| Compound | Space group | System | Theory | Remark | Extrinsic diffusion activation energy (fixed vacancy concentration) [eV] |
|---|---|---|---|---|---|
| tetragonal Si2W | I4/mmm | gold diffusion by exchange with a vacancy, W-site substitutional–vacancy pair, vacancy also on the W site | optB86b-vdW on r2SCAN geometries | the same calculation in r2SCAN missed its lab check; may not be converged with the cell's size; an upper bound | 6.03 |
| orthorhombic Si2Ti | Fddd | molybdenum diffusion by exchange with a vacancy, substituting for Ti, as a complex with a vacant Ti site, axes ordered a < b < c | r²SCAN | this method missed its lab check | 5.12 |
| cubic Al3Sc | Pm-3m | nickel diffusion by exchange with a vacancy, Al-site substitutional–vacancy pair, vacancy also on the Al site | r²SCAN | this method missed its lab check | 1.31 |
| cubic NZr | Fm-3m | silicon diffusion by exchange with a vacancy, Zr-site substitutional–vacancy pair, vacancy also on the Zr site | r²SCAN | this method missed its lab check | 3.28 |
| cubic AlNi | Pm-3m | germanium diffusion by exchange with a vacancy, Ni-site substitutional–vacancy pair, vacancy also on the Ni site | RPBE on r2SCAN geometries | the same calculation in r2SCAN missed its lab check; an upper bound | 2.30 |
| WC | P-6m2 | Mn migration by the vacancy mechanism, on C's site, paired with a vacancy of C | PBEsol on r2SCAN geometries | the same calculation in r2SCAN missed its lab check | 2.90 |
| tetragonal Al3Ti | I4/mmm | indium diffusion by exchange with a vacancy, Al-site substitutional–vacancy pair, vacancy also on the Al site | optB86b-vdW on r2SCAN geometries | the same calculation in r2SCAN missed its lab check; an upper bound | 0.57 |
| RuAl | Pm-3m | Fe migration by the vacancy mechanism, on Ru's site, paired with a vacancy of Ru | optB86b-vdW on r2SCAN geometries | the same calculation in r2SCAN missed its lab check; an upper bound | 2.20 |
| Ti2AlC | P63/mmc | Ag migration by the vacancy mechanism, on Al's site, paired with a vacancy of Al | PBEsol on r2SCAN geometries | the same calculation in r2SCAN missed its lab check | 0.74 |
| trigonal CW2 | P-31m | cobalt diffusion by exchange with a vacancy, W-site substitutional–vacancy pair, vacancy also on the W site | PBEsol on r2SCAN geometries | the same calculation in r2SCAN missed its lab check; a lower path may be missing | 2.46 |